Calculated properties

[DFT-r2SCAN] amorphous InGaZnO₄ quenched at 270 K/ps, 12 O atoms (those within 4 Å of the defect) at an O vacancy holding one H (charge +1; as H on metal; the missing O was bonded to 2 In, 1 Ga and 1 Zn; nearest metals Ga at 1.8 Å, In at 2.2 Å, In at 2.3 Å, Zn at 2.4 Å and In at 3.6 Å) (remark: not checked against measurements; a learned potential made the glass; without the cell's charged background, about 0.2 eV higher per unit of positive charge): mean initial-state O 1s core-level shift (CLS) in binding energy vs. the same atoms without the defect = 0.24 eV